## ferroelectric orthorhombic HfO<sub>2</sub>, Ti-for-Hf substitution paired with an O vacancy, charge +1, spin 1/2, on the O site with 4 Hf at a mean 2.18 Å, about C1 symmetry, nucleus: O with 2 Hf at 2.05 to 2.09 Å and 1 Ti at 2.14 Å, 2.14 Å from the atom with the most spin
r2SCAN on HSE06 geometries results
remark: the electron may be partly the host's own; in a test radical the isotropic part was over 25% off the all-electron value
¹⁷O Fermi contact term: -2.37 MHz
anisotropic part b of the ¹⁷O hyperfine interaction (A∥ = a<sub>iso</sub> + 2b): -2.90 MHz

## monoclinic ZrO<sub>2</sub> (#14), Mn-for-Zr substitution, charge -2, spin 5/2, about C1 symmetry, nucleus: O with 2 Zr at 1.97 to 2.08 Å and 1 Mn at 2.09 Å, 2.09 Å from the atom with the most spin
DD-PBE0 on HSE06 geometries results
¹⁷O Fermi contact term: -7.88 MHz
anisotropic part b of the ¹⁷O hyperfine interaction (A∥ = a<sub>iso</sub> + 2b): -1.20 MHz
nuclear quadrupole coupling constant of ¹⁷O: 0.32 MHz
spin-up minus spin-down electron count in the atom's Voronoi cell: 0.052 electrons

## sapphire (Al<sub>2</sub>O<sub>3</sub>), Zn-for-Al substitution paired with an Al vacancy, charge -2, spin 1, about C1 symmetry, nucleus: O with 4 Al at 1.85 to 2.08 Å, 2.29 Å from the atom with the most spin
HSE results
¹⁷O Fermi contact term: -16.9 MHz
anisotropic part b of the ¹⁷O hyperfine interaction (A∥ = a<sub>iso</sub> + 2b): -11.5 MHz
nuclear quadrupole coupling constant of ¹⁷O: 3.37 MHz
EFG asymmetry parameter η: 0.65
spin-up minus spin-down electron count in the atom's Voronoi cell: 0.131 electrons
site-projected net spin of s character (PAW sphere): 0.005 electrons

## ordered Hf<sub>0.5</sub>Zr<sub>0.5</sub>O<sub>2</sub> (#7), Ga-for-Hf substitution paired with a N-for-O substitution, polar orthorhombic phase, Hf and Zr in alternate (001) planes, charge +3, spin 1/2, on the O site with 1 Hf and 2 Zr at a mean 2.11 Å, about C1 symmetry, nucleus: O with 1 Ga at 1.88 Å, 2 Zr at 2.17 to 2.27 Å and 1 Hf at 2.25 Å, 2.83 Å from the atom with the most spin
HSE results
¹⁷O Fermi contact term: -2.45 MHz
anisotropic part b of the ¹⁷O hyperfine interaction (A∥ = a<sub>iso</sub> + 2b): -2.15 MHz
nuclear quadrupole coupling constant of ¹⁷O: -2.22 MHz
EFG asymmetry parameter η: 0.50
spin-up minus spin-down electron count in the atom's Voronoi cell: 0.011 electrons
p-projected spin magnetization within the atom's PAW sphere: 0.009 electrons